DFT results

According to LDA on r2SCAN+rVV10 geometries, an M-phase (P21/c) ZrO2 (001) film with 6 layers of metal ions and vacuum on both sides (unpassivated slab, 2×1 in-plane supercell, 1 La in place of Zr and 1 H interstitial per 54 Å², dopants mid-slab) (remark: not checked against measurements) has a solution energy (taking up hexagonal La2O3 and H2O and giving off monoclinic ZrO2) of -0.174 eV per La and a magnitude of the change on doping in the vacuum-level step of 0.15 eV.